| compound | space group | case | method | remark | result |
|---|---|---|---|---|---|
| SiH2CH2CHCH2* dissociation to SiHCH2CHCH2* + H* on the CoSi2(110) surface exposing both Co and Si | - | - | optB88-vdW//rev-vdW-DF2 | not checked against measurements; the surface itself rearranges | reaction energy with each species adsorbed separately 0.04 eV |
| thermal ALD of Ru on Ru(0001) from RuF5, then SiH4 | - | doses: 10 Pa for 2 s then 100 Pa for 10 s, with 5 s purges | a mean-field microkinetic model on r²SCAN+rVV10//rev-vdW-DF2 (worse than guessing on published processes) | this model missed its lab check; some by-products' volatility is assumed; self-limited growth | net areal density of Ru atoms added per cycle at 300 °C 9.6 atoms/nm²; net areal density of Ru atoms added per cycle at 400 °C 12 atoms/nm² |
| tetragonal Al3Ti | #139 | Ta diffusion by exchange with a vacancy, substitutional on the Al site, paired with V_Al | r²SCAN | this method missed its lab check; a lower, disordered structure isn't counted; an upper bound | Ea for diffusion at constant cv 1.20 eV |
| amorphous Al2O3 on amorphous In3GaZn2O8 | - | Zn atom (bonded to 2 O at 1.92 to 2.04 Å and 1 In at 2.60 Å; 1.5 Å from the defect's centre; 2.5 Å into the amorphous In3GaZn2O8 from the interface) at an O vacancy (charge 0; 2.8 Å into the amorphous In3GaZn2O8 from the interface) in a stack | HSE06 | one small model of the interface; includes a wider rearrangement of the stack | ground-state intrinsic atomic orbital charge q_IAO of Zn 1.21 e |
| surface reaction CH3CH2OH_ads → CH3CH2O_ads + H_ads on Mo(110) with 5.3 × 10¹⁴ cm⁻² of preadsorbed Br | - | surface cell area 1.12 nm² | optB88-vdW//rev-vdW-DF2 | not checked against measurements; the layer rearranges into a higher form than its reference, and a lower one may exist | reaction energy with each species adsorbed separately -1.17 eV |
| MoF6 on the fluorinated rutile TiO2(110) surface carrying 5.2 terminal and 5.2 bridging F atoms per nm² | - | adsorbed as the whole molecule, 0.87 per square nanometre | r²SCAN+rVV10 | not checked against measurements; depends on the slab's thickness; the surface is metastable, as it has a lower form | adsorption energy E_ads (negative = exothermic) -0.34 eV |
| polar orthorhombic (space group No. 29) ZrO2 with Sn on 6.25% of cation sites and uncompensated V_O on 1.56% of the O sublattice | - | fully relaxed, one Zr30Sn2O63 SQS, uniform switching through the tetragonal P4_2/nmc structure | r²SCAN+rVV10 | this method missed its lab check; real films switch at far lower fields | Ec,int from the path's maximum slope, forward direction 7.2 MV/cm; intrinsic coercive field from max. dE/dP along the path, backward switching 4.7 MV/cm |
| one nitrogen atom introduced into the amorphous WSi2 structure | - | in one cell, at the highest saddle of the easiest endless path, with nearby atoms Si 1.79, Si 1.83, W 2.13, W 2.16 Å away, without zero-point energy | PBEsol on rescaled r²SCAN geometries | not checked against measurements; for H in metallic glasses such barriers are mostly above the measured ones; a learned potential made the glass | permeation activation energy EP per atom with respect to N2 gas 0.99 eV; diffusion activation energy 1.99 eV |
| BCl3(ads) on clean W(110) | - | adsorbed as the whole molecule, 0.88 per square nanometre | RPA@PBEsol//r²SCAN+rVV10 | not checked against measurements; the RPA's k-mesh may be too coarse; at best metastable, as a reacted form is lower in r2SCAN+rVV10 | adsorption energy E_ads (negative = exothermic) -1.86 eV |
| CuAl | C2/m | interstitial F, cell with β = 125° | LAK + defect scattering theory | not checked against measurements | direction-averaged residual resistivity per atomic percent in the dilute limit 12.3 μΩ cm per at.% |
| a-InGaZnO (In:Ga:Zn = 2:1:2) | - | O atom (neighbours Zn at 1.92 Å (which has 4 O), Zn at 1.94 Å (4 O), In at 2.01 Å (4 O); 3.12 Å from the defect) at an O vacancy (charge +2; the missing O was bonded to 3 In; nearest metals In at 2.5 Å, In at 2.5 Å, In at 2.5 Å, In at 3.3 Å and Zn at 3.4 Å), broadening = 1 eV, energy calibrated to expt. ZnO peak | r²SCAN with half a core hole | such values missed their lab check; a learned potential made the glass; includes a lasting rearrangement of the glass | oxygen K-edge photoabsorption onset (defined by σ reaching 0.25 Mb) 530.07 eV; E_centroid (O K-edge XAS, 528–548 eV) 538.36 eV; photon energy hν of the single maximum in the O K-edge photoabsorption cross-section 537.0 eV |
| adsorption structure of BH3 on bare, non-hydroxylated α-Al2O3(0001) | - | adsorbed as the whole molecule, 0.73 per square nanometre | RPBE-D3//r²SCAN+rVV10 | not checked against measurements | adsorption energy referenced to half a gas-phase B2H6 molecule -0.78 eV |
| TiCl2_ad → TiCl_ad + Cl_ad on Al-terminated γ-TiAl (110) | - | - | harmonic transition-state theory on optB88-vdW//rev-vdW-DF2 | the same calculation in rev-vdW-DF2 missed its lab check on barriers | log10(k1/s⁻¹), forward step, T = 200 °C 3.3; log10(k1/s⁻¹), forward step, T = 300 °C 5.0; log10(k1/s⁻¹), forward step, T = 400 °C 6.1; log10 of the site-normalized backward rate constant in s⁻¹ at unit coverages, 300 °C 11.3 |
| wurtzite GaN | P63mc | Si on Ga's site next to a vacancy of N, net spin 1 μB at charge +1 and 0 μB at charge 0 | HSE06 + one-dimensional multiphonon theory | the pair isn't bound at some charges; other routes probably dominate; such values missed their lab check badly, and real capture can be far faster | electron capture cross section by direct multiphonon emission at room temperature for the defect in charge state +1 4.4e-17 cm²; electron capture cross section by direct multiphonon emission at 150 K for the defect in charge state +1 1.6e-17 cm²; electron capture cross section by direct multiphonon emission at 450 K for the defect in charge state +1 5.9e-17 cm²; electron capture coefficient Cn at room temperature by direct multiphonon capture, initial charge state +1 1.1e-09 cm³/s; thermal activation energy of σn near 300 K, electron capture at q = +1 0.03 eV |
| clean Cu(111) surface versus an a-HfO2 surface with 6.7 OH groups per nm² | - | initial uptake of HfI4 after the inhibitor (dimethylamino)trimethylsilane (100 Pa; a layer with a one-molecule gap in each cell wherever it stays), P_prec = 10 Pa | transition-state theory on optB88-vdW//r²SCAN+rVV10 (no better than guessing on published processes) | r2SCAN+rVV10 missed its lab check on sticking probabilities; first steps on ideal surfaces, not a film's selectivity; one patch of a glass that a learned potential made; this approach missed its lab check on selectivity; uptake on Cu(111) may be too high; uptake on HfO2 is rough | log10 uptake rate on Cu(111) minus log10 uptake rate on HfO2 at 150 °C 0.1; log10 uptake rate on Cu(111) minus log10 uptake rate on HfO2 at 250 °C 0.8 |
| amorphous In-Ga-Zn oxide (In:Ga:Zn = 3:2:1) | - | H atom (neighbours In at 1.85 Å (which has 4 O), In at 2.12 Å (5 O); nearest O at 2.67 and 2.72 Å) at an O vacancy holding one H (charge +1; as H on metal; the missing O was bonded to 3 In and 1 Ga; nearest metals In at 1.9 Å, In at 2.2 Å, In at 2.6 Å, Ga at 2.7 Å and In at 3.8 Å) | HSE06 on r²SCAN geometries | such values missed their lab check, which had only other elements; a learned potential made the glass | NQCC C_Q for ²H 0.035 MHz; asymmetry parameter η of the electric field gradient tensor 0.58 |
| 4H-SiC | - | Ru_{i} diffusion, path: the lowest for long-range travel within one plane, charge 0 | HSE06 | a rival form or path lies close; not checked against measurements | lowest eigenvalue of the saddle-point elastic dipole tensor relative to the orientation-averaged ground state (positive for lattice expansion) -9.7 eV; intermediate principal component of the activation elastic dipole, saddle point minus orientation-averaged ground state (positive if it expands the crystal) 1.9 eV; maximum eigenvalue of the elastic dipole difference P_saddle − ⟨Pgs⟩, with ⟨ ⟩ the average over orientations (positive = expansive) 26.3 eV |
| gaseous SnHCl3 | - | - | PBE0-D3(BJ) | - | coordination bond length Sn-H, central atom to ligand 1.694 Å; coordination bond length Sn-Cl, central atom to ligand 2.302 Å; IAO atomic charge at the Sn center 1.18 e; Bader partial charge on the Sn centre 1.91 e |
| TiN(100) (clean surface) | - | surface Ti atom (bonded to 5 N, and to C of the adsorbate; 0.1 Å below the adsorbate-free surface's top heavy atom; one of 2 alike) beside intact adsorbed AlMe3, areal coverage of 0.86 per square nanometer | PBEsol ΔSCF on r²SCAN+rVV10 geometries | its lab check passed, but had no case like this; its calibration, in a metal, may not carry over | Ti 2p3/2 core-electron binding energy (CEBE) from EF on a scale anchored to one measured line 454.82 eV |
| gas-phase reaction SiEtCl3 → SiCl3 + Et | - | - | a collision-limit estimate on CCSD(T)//PBE0-D3(BJ) | not checked against measurements | upper limit of log10 k∞ (k∞ in s⁻¹) at 200 °C -22.1; upper limit of log10 k∞ (k∞ in s⁻¹) at 300 °C -14.8; upper limit of log10 k∞ (k∞ in s⁻¹) at 400 °C -9.7 |
| Σ41 (443)[1-10] symmetric tilt grain boundary in CsCl-type NiAl | - | - | RPBE | not checked against measurements | separation energy 2.72 J/m2 |
| dried a-SiO2 slab with a free OH coverage of 1.4 nm⁻² and strained Si exposed at the surface | - | O atom (bonded to H and C; accepting an H bond from O, donating an H bond to O) of intact adsorbed tBuCOOH, areal coverage of 0.69 per square nanometer | r²SCAN ΔSCF on r²SCAN+rVV10 geometries | not checked against measurements; one small patch, and a learned potential made the glass; the surface is metastable, as it has a lower form; at best metastable, as a reacted form is lower | core-level O 1s binding-energy shift (relative to O bonded to H and C in gaseous tBuCOOH) 0.14 eV; initial-state part of the O 1s shift (relative to O bonded to H and C in gaseous tBuCOOH) 1.50 eV; final-state (screening) part of the O 1s shift (relative to O bonded to H and C in gaseous tBuCOOH) -1.36 eV |
| polar orthorhombic HfO2 (space group Pca2₁) | - | (011) film, +1% biaxial strain, homogeneous switching via the tetragonal phase | r²SCAN | the same calculation in r2SCAN+rVV10 missed its lab check; the tetragonal structure is no minimum here, so the path may pass by others; real films switch at far lower fields | Ec,int from the path's maximum slope, forward direction 17.9 MV/cm; intrinsic coercive field from max. dE/dP along the path, backward switching 17.8 MV/cm |
| a-InGaZnO4 at a low density of 5.53 g/cm³ | - | O atom (neighbours Ga at 1.84 Å (which has 4 O), Ga at 1.85 Å (4 O), Zn at 2.05 Å (5 O); 3.44 Å from the defect) at an O vacancy (charge 0; the missing O was bonded to 2 In and 1 Ga; nearest metals In at 1.5 Å, In at 2.0 Å, Ga at 2.9 Å, Ga at 3.2 Å and In at 3.2 Å) | LAK on r²SCAN geometries | such values missed their lab check; a learned potential made the glass | nuclear quadrupole coupling constant C_Q of ¹⁷O -4.56 MHz; asymmetry parameter η of the electric field gradient tensor 0.80 |